| Compound | Symmetry | measured | Functional | Result |
|---|---|---|---|---|
| PdCu3Zn2 | C2/m | - | r²SCAN | volume per atom 13 Å³/atom |
| NaCl-type silver iodide | - | AgI (phase not stated): cohesive energy 109 kcal/mol; AgI (α (hexagonal), P63mc): density 5.683 g/cm³ (303 K) | r2SCAN+rVV10 | density 6.97 g/cc; energy above the convex hull of competing phases 13 meV atom⁻¹; cohesive energy per atom 2.57 eV per atom |
| AgSbTeO6 | P-31c | - | HSE | computed VBM–CBM gap 1.9 eV |
| WMn3B4 | Pm | - | r²SCAN | K0 255 GPa |